First-principles data

| compound | symmetry | case | method | remark | result | lab value |
|---|---|---|---|---|---|---|
| Cu7 Ge8 Mg1 O24 | P2/m, #10 | - | DFT-PBEsol | - | G-modulus 24 GPa; E 57 GPa | - |
| F5 Ho1 K2 | Pnma, #62 | - | r2SCAN0 | - | ε(0) 6.1 | - |
| sodium aluminate | Pbca, #61 | - | DFT-r2SCAN | - | magnetic moment 0.00 μB/atom | - |
| Ge4 Sc9 Si12 W11 | Pm, #6 | - | DFT-r2SCAN | - | atomic volume 15.9 Å3/atom | - |
| N4 Pa2 Sn1 Te1 Th2 | P4/mmm, #123 | - | DFT-r2SCAN | - | G-modulus 45 GPa; E 117 GPa | - |
| Cs4 Ge2 Hg3 Se12 Zn3 | C2/c, #15 | - | DFT-r2SCAN | - | atomic volume 31.3 Å3/atom | - |
| H3 Ni1 V1 | Cmcm, #63 | - | DFT-r2SCAN | - | crystallographic density Dx 5.53 g/cc; energy above the convex hull of competing phases 61 meV atom⁻¹; atomization energy per atom 3.37 eV/atom; density of states at the Fermi level 0.38 per eV per atom | - |
| Ba3 Ir1 O9 Sc2 | P-3m1, #164 | - | DFT-HSE06 | without LO-TO splitting | top zone-centre optical mode 785 cm^-1 | - |
| Ge3 P4 (001) | I-42m, #121 | - | DFT-r2SCAN | - | ionization potential (IP) 5.33 eV | - |
| calcium magnesium silicide (210) | Pnma, #62 | - | DFT-r2SCAN | - | E_surf 0.94 J m⁻² | - |
| Ag2MgTe2 | P-3m1 | - | r2SCAN+rVV10 | - | computed minimum direct band gap 1.16 eV | - |
| BaGeAs2 | C2/c | - | HSE06+D3 | - | magnetic moment 0.00 μB/atom | - |
| Sb2 Se1 | P-3m1, #164 | - | r2SCAN+D4 | - | incompressibility 34 GPa | - |
| BiTeCl | P63mc | - | r2SCAN+rVV10 | - | G-modulus 13 GPa; E 32 GPa | - |
| Cu2 Se4 Si1 Sn1 | P3_121, #152 | - | r2SCANh | without LO-TO splitting | top zone-centre optical mode 426 cm^-1 | - |
| Rb2UWSb2O12 | C2/m | - | DFT-r2SCAN | - | magnetic moment 0.00 μB/atom | - |
| MgAl2Ti3O10 | Amm2 | - | DFT-HSE06 | - | computed electronic band gap 4.50 eV | - |
| antifluorite magnesium stannide | - | - | r2SCAN+rVV10 | - | crystallographic density Dx 3.63 g/cc; energy above the convex hull of competing phases -56 meV atom⁻¹; atomization energy per atom 2.63 eV/atom | density 3.53 g/cm³ (298 K) |
| Ag1 Be3 Cu5 Mn1 | P4mm, #99 | - | DFT-r2SCAN | - | atomic volume 11.0 Å3/atom | - |
| Cd1 F5 In1 O1 Zn1 | Pca2_1, #29 | - | r2SCAN+rVV10 | or more | largest principal effective mass of holes 50 m₀ | - |
| Cs3 Te4 V1 | Cmc2_1, #36 | - | Boltzmann equation in r2SCAN+rVV10 | - | fraction of the phonon thermal conductivity carried by interband tunneling at 300 K (r2SCAN BTE) 50.07 %; max-to-min anisotropy ratio of the phonon thermal conductivity at 300 K from r²SCAN BTE calculations 1.24; lowest principal lattice thermal conductivity at 300 K from the phonon Boltzmann equation with r2SCAN force constants 0.19 W m⁻¹ K⁻¹; average phonon broadening relative to mode frequency at 300 K from the BTE with the r2SCAN functional 7.28 %; isotropically averaged lattice contribution to the thermal conductivity at 300 K (vdW-corrected r2SCAN) 0.21 W m⁻¹ K⁻¹ | - |
| Ni1 Pt2 V1 | Pmmn, #59 | - | DFT-r2SCAN | - | atomic volume 13.4 Å3/atom | - |
| Ag1 Al3 K2 Te6 | C2/c, #15 | temperature: 300 | Boltzmann equation in PET-MAD, on a structure that the potential relaxed and DFT didn't | - | proportion of lattice thermal conductivity due to interband phonon tunnelling at 300 K (Boltzmann transport, machine-learned interatomic potential) 30.81 %; proportion of heat-carrying phonon scattering due to 4-phonon interactions at 300 K (Peierls-Boltzmann equation, machine-learning force field) 10.7 %; MFP below which phonons contribute 50% of κ_lat at 300 K (ML potential, BTE) 17.7 nm; a-axis lattice thermal conductivity at 300 K (BTE, machine-learned potential) 0.64 W m⁻¹ K⁻¹; lattice thermal conductivity κb at 300 K from BTE calculations with an ML potential 0.57 W m⁻¹ K⁻¹; lattice thermal conductivity along the c axis at 300 K (BTE, MLIP) 0.29 W m⁻¹ K⁻¹ | - |
| aluminium sulfide | Cmc2_1, #36 | - | r2SCAN+rVV10 | - | atomic volume 21.7 Å3/atom | - |
| B1 zirconium carbide | - | spin-orbit: if heavy | phonons alone in r2SCAN, at 300 K | - | ρph(300 K) 18.22 μΩ cm; electron mean free path λ at 300 K (r2SCAN, with any SOC correction) 20.5 nm | resistivity 64 μΩ cm (NaCl type (B1), 298 K) |
| B1 Cu2 F7 | P-1, #2 | - | r2SCAN+U+rVV10 | - | enthalpy of formation -2.31 eV/atom | - |
| Ge1 Sb1 Te3 | R3m, #160 | - | the Boltzmann equation for a metal (r2SCAN, scaled by Ziman's formula, with PBEsol's spin-orbit correction) | - | phonon contribution to the resistivity at 77 K from Ziman's formula with the r2SCAN functional and any spin-orbit coupling (SOC) correction 13.20 μΩ cm | - |
| Al5 B3 Mo3 Ru1 | Cmcm, #63 | - | DFT-r2SCAN | - | G-modulus 147 GPa; E 358 GPa | - |
| K2BaPdV2O8 | P-1 | - | DFT-HSE06 | - | computed minimum direct band gap 3.63 eV; computed fundamental gap including spin–orbit effects 3.37 eV | - |
| Ag1 Ga2 Li1 S4 | I-4, #82 | - | r2SCAN+rVV10 | - | G-modulus 22 GPa; E 60 GPa | - |
| Ca3 Cl3 Ge1 | Pm-3m, #221 | - | r2SCAN+rVV10 | the magnetic order is undecided | largest site-resolved magnetic moment 0.13 μ_B; μ_0M_s 0.02 T; magnitude of the spin polarisation P at the Fermi energy 16 %; lowest energy among non-FM spin configurations, referenced to FM 3 meV per magnetic atom | - |
| Cu2 Si1 Te3 | Cc, #9 | temperature: 900, bands: hse06, carriers: holes, doping: 19 | strained cells' stresses (r2SCAN) | - | longitudinal elastic modulus (AMSET input) 96 GPa | - |